First-principles data

Crystal, Space group, Case, Method, Remark, Result
2H-MoS2, No. 194, phosphorus at an interstitial site (P_i), DFT-HSE06, a lower state may be missing; this method missed its lab check on levels, "ZPL position for electron capture by a center of charge 0 1.28 eV; reorganisation energy λ for electron capture by a centre of charge 0 0.09 eV; ⟨ħω⟩ (e⁻ capture, initial q = 0) 47 meV; lower bound on the Huang–Rhys factor S for electron capture in charge state 0 1.9; classical barrier for electron capture by multiphonon emission at a center of charge 0 3.91 eV; PL band maximum ħω_max for radiative capture of a CBM electron in charge state 0 1.19 eV"
InAl7N8, Cm, "interstitial Cr, an ordered alloy", DFT-HSE06, a lower state may be missing; this method missed its lab check on levels, "ZPL position for electron capture by a center of charge +3 2.70 eV; reorganisation energy λ for electron capture by a centre of charge +3 1.04 eV; ⟨ħω⟩ (e⁻ capture, initial q = +3) 71 meV; lower bound on the Huang–Rhys factor S for electron capture in charge state +3 14.5; classical barrier for electron capture by multiphonon emission at a center of charge +3 0.67 eV; PL band maximum ħω_max for radiative capture of a CBM electron in charge state +3 1.66 eV"
4H-SiC, -, argon at an interstitial site (Ar_i), DFT-HSE06, the carriers may be the host's own; a lower state may be missing; a charge may not be stable; this method missed its lab check on levels, "ZPL energy for hole capture by the 0 charge state 1.57 eV; relaxation energy for hole capture in charge state 0 0.64 eV; average phonon energy for hole capture in charge state 0 87 meV; HR factor S, lower limit (h⁺ capture, charge state 0) 7.4; classical hole capture barrier (q = 0) 0.34 eV; Eem (radiative h⁺ capture, initial charge 0) 0.93 eV"
corundum (Al2O3), -, tungsten at an interstitial site (W_i), DD-RSH-CAM, a lower state may be missing; the guest may have taken a host atom's site; this method missed its lab check on levels, "ZPL position for electron capture by a center of charge +4 5.82 eV; reorganisation energy λ for electron capture by a centre of charge +4 1.36 eV; ⟨ħω⟩ (e⁻ capture, initial q = +4) 98 meV; lower bound on the Huang–Rhys factor S for electron capture in charge state +4 14.0; classical barrier for electron capture by multiphonon emission at a center of charge +4 3.64 eV; PL band maximum ħω_max for radiative capture of a CBM electron in charge state +4 4.46 eV"
alpha-Si3N4, P31c, interstitial Fe, DD-RSH-CAM, a lower state may be missing; this method missed its lab check on levels, "ZPL position for electron capture by a center of charge +2 3.80 eV; reorganisation energy λ for electron capture by a centre of charge +2 0.69 eV; ⟨ħω⟩ (e⁻ capture, initial q = +2) 81 meV; classical barrier for electron capture by multiphonon emission at a center of charge +2 3.50 eV; PL band maximum ħω_max for radiative capture of a CBM electron in charge state +2 3.11 eV; FWHM at 300 K of the luminescence from electron capture by a centre of charge +2 0.58 eV"
B-Ta2O5, C2/c, Al on Ta's site, DD-RSH-CAM, -, "ZPL position for electron capture by a center of charge -1 3.44 eV; reorganisation energy λ for electron capture by a centre of charge -1 2.01 eV; ⟨ħω⟩ (e⁻ capture, initial q = -1) 53 meV; lower bound on the Huang–Rhys factor S for electron capture in charge state -1 37.7; classical barrier for electron capture by multiphonon emission at a center of charge -1 0.26 eV; PL band maximum ħω_max for radiative capture of a CBM electron in charge state -1 1.44 eV"
alpha-AlF3, -, nickel at an interstitial site (Ni_i), DD-RSH-CAM, a lower state may be missing; this method missed its lab check on levels, "ZPL energy for hole capture by the +1 charge state 9.14 eV; relaxation energy for hole capture in charge state +1 1.77 eV; average phonon energy for hole capture in charge state +1 63 meV; HR factor S, lower limit (h⁺ capture, charge state +1) 28.1; classical hole capture barrier (q = +1) 7.68 eV; Eem (radiative h⁺ capture, initial charge +1) 7.37 eV"
cubic diamond (C), -, gadolinium at a substitutional site (Gd_C), DFT-HSE06, not converged with the cell's size; not checked against measurements, "ZPL position for electron capture by a center of charge 0 3.01 eV; reorganisation energy λ for electron capture by a centre of charge 0 0.38 eV; ⟨ħω⟩ (e⁻ capture, initial q = 0) 68 meV; classical barrier for electron capture by multiphonon emission at a center of charge 0 4.61 eV; PL band maximum ħω_max for radiative capture of a CBM electron in charge state 0 2.64 eV; FWHM at 300 K of the luminescence from electron capture by a centre of charge 0 0.41 eV"
Al7BN8, No. 8, "arsenic at an interstitial site (As_i), ordered alloy", DFT-HSE06, a lower state may be missing; this method missed its lab check on levels, "ZPL position for electron capture by a center of charge +2 2.64 eV; reorganisation energy λ for electron capture by a centre of charge +2 0.93 eV; ⟨ħω⟩ (e⁻ capture, initial q = +2) 89 meV; classical barrier for electron capture by multiphonon emission at a center of charge +2 0.78 eV; PL band maximum ħω_max for radiative capture of a CBM electron in charge state +2 1.71 eV; FWHM at 300 K of the luminescence from electron capture by a centre of charge +2 0.70 eV"
tetragonal MgF2, -, magnesium-site scandium (Sc_Mg), r²SCAN with HSE06 band edges, this method missed its lab check on levels, "ZPL energy for hole capture by the 0 charge state 7.69 eV; relaxation energy for hole capture in charge state 0 1.84 eV; average phonon energy for hole capture in charge state 0 59 meV; HR factor S, lower limit (h⁺ capture, charge state 0) 31.1; classical hole capture barrier (q = 0) 4.66 eV; luminescence band width at 300 K for capture of a hole by the defect with charge 0 0.86 eV"
rutile GeO2, -, germanium-site titanium (Ti_Ge), DFT-HSE06, this method missed its lab check on levels, "ZPL energy for hole capture by the -1 charge state 3.58 eV; relaxation energy for hole capture in charge state -1 0.87 eV; average phonon energy for hole capture in charge state -1 89 meV; HR factor S, lower limit (h⁺ capture, charge state -1) 9.8; classical hole capture barrier (q = -1) 2.10 eV; Eem (radiative h⁺ capture, initial charge -1) 2.71 eV"
α-quartz SiO2, No. 154, silicon-site rhenium (Re_Si), DFT-HSE06, -, "ZPL position for electron capture by a center of charge +1 3.96 eV; reorganisation energy λ for electron capture by a centre of charge +1 1.36 eV; ⟨ħω⟩ (e⁻ capture, initial q = +1) 93 meV; classical barrier for electron capture by multiphonon emission at a center of charge +1 1.23 eV; PL band maximum ħω_max for radiative capture of a CBM electron in charge state +1 2.59 eV; FWHM at 300 K of the luminescence from electron capture by a centre of charge +1 0.86 eV"
AlAs, -, aluminum-site copper (Cu_Al), DD-RSH-CAM, this method missed its lab check on levels, "ZPL position for electron capture by a center of charge -1 0.67 eV; reorganisation energy λ for electron capture by a centre of charge -1 0.17 eV; ⟨ħω⟩ (e⁻ capture, initial q = -1) 34 meV; lower bound on the Huang–Rhys factor S for electron capture in charge state -1 5.1; classical barrier for electron capture by multiphonon emission at a center of charge -1 0.36 eV; PL band maximum ħω_max for radiative capture of a CBM electron in charge state -1 0.50 eV"
tetragonal ZrO2, -, zirconium-site magnesium (Mg_Zr), r²SCAN with HSE06 band edges, -, "ZPL position for electron capture by a center of charge +2 4.80 eV; reorganisation energy λ for electron capture by a centre of charge +2 4.01 eV; ⟨ħω⟩ (e⁻ capture, initial q = +2) 41 meV; classical barrier for electron capture by multiphonon emission at a center of charge +2 0.04 eV"
c-BN, -, sodium at an interstitial site (Na_i), r²SCAN with HSE06 band edges, the carriers may be the host's own; a lower state may be missing, "ZPL energy for hole capture by the 0 charge state 4.77 eV; relaxation energy for hole capture in charge state 0 1.65 eV; average phonon energy for hole capture in charge state 0 82 meV; HR factor S, lower limit (h⁺ capture, charge state 0) 20.0; classical hole capture barrier (q = 0) 1.48 eV; luminescence band width at 300 K for capture of a hole by the defect with charge 0 0.90 eV"
monoclinic HfO2, No. 14, hafnium-site indium (In_Hf), r²SCAN with HSE06 band edges + a polaron self-interaction correction, a charge may not be stable; this method missed its lab check on levels, "ZPL position for electron capture by a center of charge 0 4.83 eV; reorganisation energy λ for electron capture by a centre of charge 0 1.15 eV; ⟨ħω⟩ (e⁻ capture, initial q = 0) 49 meV; lower bound on the Huang–Rhys factor S for electron capture in charge state 0 23.6; classical barrier for electron capture by multiphonon emission at a center of charge 0 2.95 eV; FWHM at 300 K of the luminescence from electron capture by a centre of charge 0 0.65 eV"
tungstenite (WS2), No. 194, sulfur-site carbon (C_S), r²SCAN+rVV10 with HSE06 band edges, -, ZPL position for electron capture by a center of charge 0 0.93 eV; reorganisation energy λ for electron capture by a centre of charge 0 0.07 eV; FWHM at 300 K of the luminescence from electron capture by a centre of charge 0 0.15 eV
wurtzite BeO, -, beryllium-site tantalum (Ta_Be), DD-RSH-CAM, -, "ZPL position for electron capture by a center of charge +2 5.95 eV; reorganisation energy λ for electron capture by a centre of charge +2 1.26 eV; ⟨ħω⟩ (e⁻ capture, initial q = +2) 108 meV; lower bound on the Huang–Rhys factor S for electron capture in charge state +2 11.6; classical barrier for electron capture by multiphonon emission at a center of charge +2 4.38 eV; PL band maximum ħω_max for radiative capture of a CBM electron in charge state +2 4.69 eV"
tetragonal TiBaO3, -, titanium-site germanium (Ge_Ti), r²SCAN with HSE06 band edges + a polaron self-interaction correction, the perfect host is probably unstable at 0 K, "ZPL position for electron capture by a center of charge +1 2.83 eV; reorganisation energy λ for electron capture by a centre of charge +1 0.96 eV; ⟨ħω⟩ (e⁻ capture, initial q = +1) 55 meV; lower bound on the Huang–Rhys factor S for electron capture in charge state +1 17.4; classical barrier for electron capture by multiphonon emission at a center of charge +1 0.90 eV; FWHM at 300 K of the luminescence from electron capture by a centre of charge +1 0.61 eV"
ZnTe, -, tellurium-site chlorine (Cl_Te), r²SCAN+rVV10 with HSE06 band edges, this method missed its lab check on levels, ZPL energy for hole capture by the -1 charge state 1.17 eV; relaxation energy for hole capture in charge state -1 0.38 eV; luminescence band width at 300 K for capture of a hole by the defect with charge -1 0.34 eV
CuAu-I AlGaAs2, -, "gallium-site platinum (Pt_Ga), ordered alloy", DFT-HSE06, -, "ZPL position for electron capture by a center of charge 0 1.03 eV; reorganisation energy λ for electron capture by a centre of charge 0 0.14 eV; ⟨ħω⟩ (e⁻ capture, initial q = 0) 29 meV; lower bound on the Huang–Rhys factor S for electron capture in charge state 0 4.8; classical barrier for electron capture by multiphonon emission at a center of charge 0 1.40 eV; PL band maximum ħω_max for radiative capture of a CBM electron in charge state 0 0.89 eV"
cristobalite-like GeSe2, I-42d, Ta on Ge's site, r²SCAN+rVV10 with HSE06 band edges, this method missed its lab check on levels, ZPL position for electron capture by a center of charge +1 1.28 eV; reorganisation energy λ for electron capture by a centre of charge +1 0.14 eV; FWHM at 300 K of the luminescence from electron capture by a centre of charge +1 0.20 eV
2H-WSe2, P63/mmc, Pb on W's site, DD-RSH-CAM, -, ZPL position for electron capture by a center of charge 0 0.90 eV; reorganisation energy λ for electron capture by a centre of charge 0 0.05 eV; PL band maximum ħω_max for radiative capture of a CBM electron in charge state 0 0.85 eV; FWHM at 300 K of the luminescence from electron capture by a centre of charge 0 0.12 eV
sinoite (Si2ON2), -, silicon-site iridium (Ir_Si), DD-RSH-CAM, -, "ZPL energy for hole capture by the -1 charge state 4.16 eV; relaxation energy for hole capture in charge state -1 1.07 eV; average phonon energy for hole capture in charge state -1 83 meV; classical hole capture barrier (q = -1) 2.22 eV; Eem (radiative h⁺ capture, initial charge -1) 3.08 eV; luminescence band width at 300 K for capture of a hole by the defect with charge -1 0.73 eV"